Calculated properties

Task: estimate the r2SCAN+rVV10 result for a neutral Pd-on-Fe antisite in Fe4PtPd3 (Cmmm) (32-atom cell).
Answer: density of states N(E) averaged over approximately E_F ± 0.4 eV 0.629 states/eV per atom, spin polarization P close to the Fermi level -59.52 %, net μ_spin per cell 53.77 μ_B and highest spin magnetic moment among all atomic sites 3.354 μ_B

Q: What does MACE-MPA-0 (machine-learned potential) give for a neutral Li vacancy (next to 5 Li, 4 N and 1 V) in Li7VN4 (P42/nmc) (48-atom cell, from the pure elements)?
A: The E_f is 1.12 eV.

Task: estimate the r2SCAN result for Na4C4PN3 (No. 42).
Answer: ΔE_f -0.09 eV atom⁻¹

Q: What does PBEsol give for YMn2Si (No. 160)?
A: The cell parameter a is 3.846 angstrom, the unit-cell parameter c is 15.13 angstrom, the density ρ is 5.831 g/cm3, the nearest-neighbor distance averaged over all atoms is 2.450 angstrom and the minimum atomic pair distance r_min is 2.251 angstrom.

Q: What does r2SCAN give for As substituting for Se (site 3 of 3) in a sheet of In4Se3S (1 in 12)?
A: The cell parameter a is 4.019 angstrom, the lattice constant b is 6.960 angstrom, the vertical distance between the top and bottom atoms is 5.373 angstrom, the mean dopant-site bond length (CN = 3) is 2.593 angstrom and the ΔA_atom/A_atom is 1.111 %.

Task: estimate the PBEsol result for the (100) surface of SrAuP (I41md) (10.7 Å film).
Answer: work function Φ 3.32 eV

Task: estimate the PBEsol result for LaY2In3 (No. 123).
Answer: V/N 26.8 A^3/atom

Q: What does r2SCAN+rVV10 give for a Mn substitutional on Sb (site 4 of 4) in Sb4Te3 (No. 166) (doped with 12.5% manganese)?
A: The cell parameter a is 4.234 angstrom, the unit-cell parameter c is 83.32 angstrom, the mean dopant-site bond length (CN = 6) is 2.889 angstrom and the relative change in volume per atom is -4.555 %.

Task: estimate the PBEsol+D3(BJ) result for NaCl-type gallium telluride (remark: doubtful).
Answer: density of states N(E) averaged over approximately E_F ± 0.4 eV 0.468 states/eV per atom

Task: estimate the LDA result for the (10-10) surface of Y6Ga2Al (No. 189) (20.2 Å thick film).
Answer: density of states N(E) averaged over approximately E_F ± 0.2 eV 1.467 states/eV per atom

Task: estimate the HSE06 result for Sc2Rh4Zn2B (No. 139).
Answer: V/N 14.2 A^3/atom

Task: estimate the HISS result for the (100) surface of BeZnGe2As4 (I-4) (11.0 Å film).
Answer: computed lowest direct band-gap energy E_dir 1.637 eV

Task: estimate the PBEsol result for Fe6ZnGe (No. 123).
Answer: density of states N(E) averaged over approximately E_F ± 0.4 eV 0.665 states/eV per atom, spin polarization P close to the Fermi level -22.61 % and highest spin magnetic moment among all atomic sites 2.455 μ_B

Q: What does HISS give for the (010) surface of Sc3As2 (Pnma) (5.8 Å film)?
A: The density of states N(E) averaged over approximately E_F ± 0.2 eV is 0.667 states/eV per atom.

Q: What does MS-PBEl give for the (001) surface of α-magnesium sesquicarbide (3.7 Å thick film)?
A: The conduction band minimum below the vacuum level is 1.93 eV.

Q: What does TM give for HfNb3Rh12 (No. 229)?
A: The density of states N(E) averaged over approximately E_F ± 0.4 eV is 0.660 states/eV per atom.

Q: What does HSE06 give for a neutral Pd-on-Mo antisite defect in Hf2MoPd (No. 225) (32 atoms/cell)?
A: The density of states N(E) averaged over approximately E_F ± 0.4 eV is 0.476 states/eV per atom.

Task: estimate the MS1 result for Ca2LaInSeS3 (No. 6) (remark: doubtful: the gap is so narrow that the bands may be inverted).
Answer: hole eff. mass (directional harmonic avg.) 0.510 m₀

Task: estimate the r2SCAN result for a S substitutional on Cr in C40 chromium disilicide (substitution level 1/9) (remark: doubtful: the cells may differ in a second way, such as a distortion that only some of them made, so their differences needn't come from the stated change).
Answer: mean dopant-site bond length (CN = 10) 2.596 angstrom

Q: What does PBEsol+DMFT give for a neutral Ti-on-Pd antisite in TiPdPb (F-43m) (24-atom cell)?
A: The maximum dynamically screened moment of a d shell in the paramagnetic state is 0.557 μ_B and the largest unscreened (instantaneous) d-shell local moment is 1.692 μ_B.

Task: estimate the SevenNet-l3i5 (machine-learned potential) result for Zr2GaN (R3m).
Answer: incompressibility 157 GPa

Q: What does r2SCAN give for the (11-20) surface of AlSnS2 (No. 166) (3.5 Å thick film)?
A: The work function Φ is 5.00 eV.

Task: estimate the r2SCAN result for ordered Zr0.25Ti0.75Pd3 (No. 164).
Answer: ΔE_f -0.71 eV atom⁻¹

Q: What does PET-MAD-S 1.6 (machine-learned potential) give for RaBi2O6 (No. 12)?
A: The V/N is 17.8 A^3/atom.